First-principles data

1. BaPdN (P42/mmc), neutral N vacancy, 24-atom cell, from the pure elements: r2SCAN meta-GGA E$_{form}$ 1.7 eV